DFT results

When triclinic Ga3AlPAs2Sb (P1) is calculated with GGA-PBEsol, the unit-cell parameter a is 4.050 Å, the cell length b is 7.004 Å and the lattice constant c is 7.005 Å.
When monoclinic ReMoSe4 (Cm) is calculated with PBE+D3(BJ), the unit-cell parameter a is 12.94 Å, the cell length b is 3.229 Å, the lattice constant c is 5.683 Å, the volumetric mass density is 8.464 g/cm3, the mean nearest-neighbour distance is 2.511 Å and the angle between the a and c axes of the conventional cell is 98.77 deg.
We ran r²SCAN on Li substituting for Be in BeO (P42/mnm) (1 in 16) and found that its unit-cell parameter a is 4.636 Å, its lattice constant c is 2.714 Å, its mean dopant-site bond length (CN = 4) is 1.832 Å and its change in average atomic volume is 2.113 %.
When tetragonal Ga4RuLi (P4/mmm) is calculated with GGA-PBE, the unit-cell parameter a is 4.408 Å and the lattice constant c is 5.374 Å.
We ran GGA-PBEsol on Cl substituting for S in Pb2SSe (P4/mmm) (1 in 8) and found that its unit-cell parameter a is 4.259 Å, its lattice constant c is 6.025 Å, its mean dopant-site bond length (CN = 6) is 3.154 Å and its change in average atomic volume is 0.779 %.
When Zr_Lu in rhombohedral LuYSe2F2 (R-3m) (1/4 substitution) is calculated with GGA-PBE, the unit-cell parameter a is 4.003 Å, the lattice constant c is 26.79 Å, the mean dopant-site bond length (CN = 6) is 2.743 Å and the change in average atomic volume is -1.563 %.
When monoclinic ZnMgO2 (C2/m) is calculated with GGA-PBE, the unit-cell parameter a is 13.22 Å, the cell length b is 3.043 Å and the lattice constant c is 6.065 Å.
We ran r²SCAN on tetragonal NbTi2N3 (I4/mmm) and found that its unit-cell parameter a is 3.047 Å and its lattice constant c is 12.88 Å.
We ran GGA-PBEsol on Bi_Hf (site 1 of 2) in tetragonal ZrHf3O8 (I-42m) (1/6 substitution) and found that its unit-cell parameter a is 5.087 Å, its lattice constant c is 10.43 Å, its mean dopant-site bond length (CN = 4) is 2.196 Å and its change in average atomic volume is 3.478 %.
When SnSi2Ge3 (Imm2) is calculated with r²SCAN, the unit-cell parameter a is 4.047 Å, the cell length b is 12.14 Å, the lattice constant c is 5.737 Å, the volumetric mass density is 4.629 g/cm3, the mean nearest-neighbour distance is 2.432 Å and the smallest separation between two non-hydrogen atoms is 2.397 Å.
We ran PBE+D3(BJ) on monoclinic MoTaAs2I2 (Cm) and found that its unit-cell parameter a is 12.86 Å, its cell length b is 3.489 Å, its lattice constant c is 6.058 Å, its volumetric mass density is 8.419 g/cm3, its mean nearest-neighbour distance is 2.626 Å and its angle between the a and c axes of the conventional cell is 99.02 deg.
When hexagonal AgMo2KC2 (P-6m2) is calculated with GGA-PBE, the unit-cell parameter a is 3.160 Å and the lattice constant c is 10.99 Å.
When rhombohedral germanium dioxide (R32) is calculated with GGA-PBE, the unit-cell parameter a is 8.527 Å, the lattice constant c is 8.420 Å and the volumetric mass density is 2.949 g/cm3. Experiment gives GeO2 (tetragonal, P42/mnm) a density of 6.229 g/cm³.
When S substituting for N in rock-salt TiN (Fm-3m) (1 in 16) is calculated with GGA-PBE, the unit-cell parameter a is 4.303 Å, the mean dopant-site bond length (CN = 6) is 2.342 Å and the change in average atomic volume is 3.828 %.
When antifluorite potassium sulfide is calculated with r²SCAN, the unit-cell parameter a is 7.409 Å, the volumetric mass density is 1.801 g/cm3, the mean nearest-neighbour distance is 3.208 Å and the shortest interatomic distance d_min is 3.208 Å. When K2S (Fm-3m) is measured, a = 7.39 Å (fluorite, X-ray diffraction) and the density is 1.805 g/cm³ (C1 (antifluorite)).
We ran GGA-PBEsol on Cu2Sb-type manganese aluminum germanide (P4/nmm) and found that its unit-cell parameter a is 3.859 Å, its lattice constant c is 5.829 Å, its volumetric mass density is 5.912 g/cm3, its mean nearest-neighbour distance is 2.511 Å and its shortest interatomic distance d_min is 2.504 Å. Experimentally, it has a = 3.914, c = 5.933 Å (Cu2Sb type) and a density of 5.65 g/cm³ (tetragonal).